Calculated properties

tetragonal BaPr2CoS5 (barium praseodymium cobalt sulfide) in I4/mcm (at 300 kelvin) was studied in r2SCAN, where its median free path (heat carriers) equals 17 nm, its median speed (heat carriers) equals 2.4 km/s and its median lifetime (heat carriers) equals 7.2 ps.

Within r²SCAN+rVV10, rhombohedral Bi2Ge2Te5 in R3m (at 300 kelvin) is found to have a median free path (heat carriers) of 14 nm, a median speed (heat carriers) of 1.1 km/s and a median lifetime (heat carriers) of 13 ps.

Within r²SCAN+rVV10, rhombohedral Na3SmBr6 (sodium samarium bromide) in R-3 (at 300 kelvin) is found to have a median free path (heat carriers) of 10 nm, a median speed (heat carriers) of 1.3 km/s and a median lifetime (heat carriers) of 6.9 ps.

cubic CsY(SeO3)2 in Pa-3 (at 300 kelvin) was studied in r2SCAN, where its median free path (heat carriers) equals 18 nm, its median speed (heat carriers) equals 2.1 km/s and its median lifetime (heat carriers) equals 8.6 ps.

BaCoTeO6 in C2 (at 300 K) was studied in r²SCAN+U, where its median free path (heat carriers) equals 26 nm, its median speed (heat carriers) equals 2.7 km/s and its median lifetime (heat carriers) equals 11 ps.

Within r²SCAN+rVV10, orthorhombic CsAuTe (cesium gold telluride) in Pmma (at 300 kelvin) is found to have a median free path (heat carriers) of 6.0 nm, a median speed (heat carriers) of 1.0 km/s and a median lifetime (heat carriers) of 5.6 ps.

PbFCl-type praseodymium oxychloride (at 600 kelvin) was studied in r2SCAN, where its median free path (heat carriers) equals 4.5 nm, its median speed (heat carriers) equals 2.6 km/s and its median lifetime (heat carriers) equals 2.1 ps.

Within r2SCAN, monoclinic NdTm3S6 (neodymium thulium sulfide) in P21/m (at 600 kelvin) is found to have a median free path (heat carriers) of 18 nm, a median speed (heat carriers) of 2.2 km/s and a median lifetime (heat carriers) of 8.4 ps.

Within r2SCAN, rhombohedral Ba4Nb2WO12 (barium niobium tungsten oxide) in R3m (at 300 kelvin) is found to have a median free path (heat carriers) of 15 nm, a median speed (heat carriers) of 2.6 km/s and a median lifetime (heat carriers) of 4.7 ps.

orthorhombic molybdenum(VI) oxide in Pna21 (at 600 kelvin) was studied in r2SCAN, where its median free path (heat carriers) equals 2.1 nm, its median speed (heat carriers) equals 2.9 km/s and its median lifetime (heat carriers) equals 0.71 ps.

Within r2SCAN, olivine-type calcium thiosilicate (at 600 kelvin) is found to have a median free path (heat carriers) of 17 nm, a median speed (heat carriers) of 2.6 km/s and a median lifetime (heat carriers) of 5.8 ps.

Within r²SCAN+U, MgFeP2O7 in P-1 (at 600 K) is found to have a median free path (heat carriers) of 12 nm, a median speed (heat carriers) of 3.3 km/s and a median lifetime (heat carriers) of 3.1 ps.

Within r²SCAN+U, monoclinic FeRuO4 (iron ruthenium oxide) in P21/c (at 300 kelvin) is found to have a median free path (heat carriers) of 58 nm, a median speed (heat carriers) of 4.0 km/s and a median lifetime (heat carriers) of 13 ps.

rhombohedral Cu3PtO6 (copper platinum oxide) in R3 (at 600 kelvin) was studied in r2SCAN, where its median free path (heat carriers) equals 17 nm, its median speed (heat carriers) equals 3.0 km/s and its median lifetime (heat carriers) equals 4.9 ps.

Within r2SCAN, orthorhombic Mg2OS in Pmmn (at 600 kelvin) is found to have a median free path (heat carriers) of 3.9 nm, a median speed (heat carriers) of 3.8 km/s and a median lifetime (heat carriers) of 1.1 ps.

Within r2SCAN, cubic MgV4S8 (magnesium vanadium sulfide) in F-43m (at 600 kelvin) is found to have a median free path (heat carriers) of 47 nm, a median speed (heat carriers) of 3.2 km/s and a median lifetime (heat carriers) of 11 ps.

tetragonal MgCoGaO4 (magnesium cobalt gallium oxide) in P4122 (at 300 kelvin) was studied in r²SCAN+U, where its median free path (heat carriers) equals 210 nm, its median speed (heat carriers) equals 4.4 km/s and its median lifetime (heat carriers) equals 45 ps.

Cu2ZnGeSe2S2 in Fmm2 (at 300 K) was studied in r2SCAN, where its median free path (heat carriers) equals 150 nm, its median speed (heat carriers) equals 2.5 km/s and its median lifetime (heat carriers) equals 50 ps.

NaLiSiF6 in P312 (at 300 K) was studied in r2SCAN, where its median free path (heat carriers) equals 9.6 nm, its median speed (heat carriers) equals 2.5 km/s and its median lifetime (heat carriers) equals 4.4 ps.

triclinic Ca2P2O7·2H2O (at 300 kelvin) was studied in r2SCAN, where its median free path (heat carriers) equals 17 nm, its median speed (heat carriers) equals 3.1 km/s and its median lifetime (heat carriers) equals 4.5 ps.

tetragonal SrCu2O4 (strontium copper oxide) in I41/a (at 300 kelvin) was studied in r2SCAN, where its median free path (heat carriers) equals 70 nm, its median speed (heat carriers) equals 3.0 km/s and its median lifetime (heat carriers) equals 22 ps.

Within r2SCAN, Sr2ErRuO6 in P21/c (at 600 K) is found to have a median free path (heat carriers) of 10 nm, a median speed (heat carriers) of 2.8 km/s and a median lifetime (heat carriers) of 3.4 ps.

Within r2SCAN, monoclinic ZnNbO3F in C2/m (at 300 kelvin) is found to have a median free path (heat carriers) of 21 nm, a median speed (heat carriers) of 2.9 km/s and a median lifetime (heat carriers) of 6.5 ps.

monoclinic silver indium tungstate in C2/c (at 300 kelvin) was studied in r2SCAN, where its median free path (heat carriers) equals 27 nm, its median speed (heat carriers) equals 2.3 km/s and its median lifetime (heat carriers) equals 10 ps.